First-principles data

With r2SCAN+rVV10, we obtain for the (10-10) surface of Ge3Te2Se (P-3m1) a surface formation energy of 0.40 J m⁻². Calculations on the (100) surface of Ba2Sr2Hf3Nb4O15 (P21/c) with DFT-r2SCAN yield a surface formation energy of 1.07 J m⁻². Calculations on the (310) surface of Nb4CoGa (P4/mcc) (no spin) with DFT-r2SCAN yield a surface formation energy of 2.65 J m⁻². Calculations on the (10-10) surface of MgIn3As3Te (R3m) with r2SCAN+rVV10 yield a surface formation energy of 0.79 J m⁻². With DFT-r2SCAN, we obtain for the (001) facet of tetragonal Pt-Sn compound Pt5Sn2 (P4/mmm, tetragonal) a surface formation energy of 1.55 J m⁻². With DFT-r2SCAN, we obtain for the (011) facet of orthorhombic ZnSiP2 (Pna21, orthorhombic) a surface formation energy of 1.03 J m⁻². Calculations on the (10-17) facet of rhombohedral Zr-V-Re compound Zr2VRe3 (R-3m, rhombohedral) with DFT-r2SCAN yield a surface formation energy of 3.00 J m⁻². With DFT-r2SCAN, we obtain for the (10-14) surface of Ba4CaZnSe2O12 (R-3m) a surface formation energy of 0.90 J m⁻². With DFT-r2SCAN, we obtain for the (11-2) facet of triclinic TaIr2HfSr4O12 (P-1, triclinic) a surface formation energy of 1.48 J m⁻². Calculations on the (-212) facet of triclinic Mg3Y6O2N2Se6F2 (P-1, triclinic) with r2SCAN+rVV10 yield a surface formation energy of 0.71 J m⁻². Calculations on the (001) facet of tetragonal Ti7AlBi2O2 (titanium aluminum bismuth oxide) (I4/mmm, tetragonal) with DFT-r2SCAN yield a surface formation energy of 0.46 J m⁻². Calculations on the (012) facet of triclinic Ga23GdB8N32 (P1, triclinic) with DFT-r2SCAN (remark: may be polar) yield a surface formation energy of 1.76 J m⁻². Calculations on the (311) surface of CuNi2S4 (Fd-3m) with DFT-r2SCAN yield a surface formation energy of 0.69 J m⁻². With DFT-r2SCAN, we obtain for the (010) facet of orthorhombic Ti4NaSiN3 (Cmcm, orthorhombic) a surface formation energy of 0.25 J m⁻². With DFT-r2SCAN, we obtain for the (010) facet of orthorhombic NdWN3 (neodymium tungsten nitride) (Pca21, orthorhombic) a surface formation energy of 1.27 J m⁻². Calculations on the (100) facet of cubic ZrW2O8 (zirconium tungsten oxide) (P213, cubic) with DFT-r2SCAN (remark: perhaps lowered by a distortion) yield a surface formation energy of 0.60 J m⁻².